- AuAg6In2 [C2/m], neutral Ag-on-In antisite, 36-atom cell, from the pure elements: SOGGA (remark: doubtful: it includes the strain energy of another functional's geometry) energy of formation 0.5 eV
- tetragonal Ga₄BAs₅ [I4̄], neutral arsenic vacancy (V(As)) (next to 4 Ga), supercell size: 40 atoms, reference: pure elements: mBEEF (remark: doubtful: it includes the strain energy of another functional's geometry) energy of formation 3.5 eV
- Ga2Al2N3As [P1], neutral Ga vacancy (site 3 of 4), 32-atom cell, from the pure elements: GGA-PBEsol energy of formation 0.0 eV
- orthorhombic AlPtCo₅Mo [Amm2], neutral cobalt vacancy (V(Co)) (site 3 of 3), supercell size: 32 atoms, reference: pure elements: r²SCAN (remark: doubtful: it includes the strain energy of another functional's geometry) energy of formation 1.3 eV